DFT results

InTi5 (P-62m), -1% biaxial strain in the (0001) plane by PBEsol → lowest Γ-point phonon frequency excluding acoustic modes (imaginary reported as negative) 116.1 1/cm